Simulation summary

Task: estimate the r2SCAN meta-GGA result for K3NaNp2O6 [C2/c, No. 15].
Answer: energy above hull 0.0 meV/atom, cohesive energy 5.10 eV/atom and density 5.92 g/cm³

Task: estimate the r2SCAN meta-GGA result for Ca3Ga4Ge2 [C2/m].
Answer: elastic constant (C44) 45.0 GPa, elastic constant (C55) 43.2 GPa, elastic constant (C66) 44.7 GPa, elastic constant (C15) -11.8 GPa, elastic constant (C25) -11.6 GPa and elastic constant (C35) -23.0 GPa

Q: What does r2SCAN+U give for Co3B7O13I [R3c, No. 161]?
A: The electron mass (in the ab plane) is 50 m_e and the electron mass (along c) is 16 m_e.

Task: estimate the r2SCAN meta-GGA result for antiperovskite Nd3AlC.
Answer: states at the Fermi level per eV per atom of its element (Nd 5d) 0.27, states at the Fermi level per eV per atom of its element (Al 3p) 0.42 and states at the Fermi level per eV per atom of its element (C 2p) 0.41